Simulation summary

| crystal | space group | method | result |
|---|---|---|---|
| ClDyO₄W | C2/m, monoclinic | r²SCAN | average frequency weighted by the Dy partial VDOS 129 1/cm; average frequency weighted by the W partial VDOS 207 1/cm; average frequency weighted by the O partial VDOS 453 1/cm; average frequency weighted by the Cl partial VDOS 165 1/cm |
| AuBaS₆ | P1̄, triclinic | r2SCAN+rVV10 | mean vibrational frequency 196 1/cm; Debye temperature from the mean phonon frequency 377 K; largest phonon DOS gap 103 1/cm; phonon zero-point energy E_ZP 36.5 meV/atom; specific heat c_v at 298 K 0.343 kJ/(kg K) |
| Sr3B2Se6 | C2/c | r2SCAN+rVV10 | average frequency weighted by the Sr partial VDOS 105 1/cm; average frequency weighted by the B partial VDOS 582 1/cm; average frequency weighted by the Se partial VDOS 138 1/cm |
| OP₃Sr₃Ta | Pnma, orthorhombic | r2SCAN+rVV10 | average frequency weighted by the Sr partial VDOS 120 1/cm; average frequency weighted by the Ta partial VDOS 156 1/cm; average frequency weighted by the P partial VDOS 248 1/cm; average frequency weighted by the O partial VDOS 435 1/cm |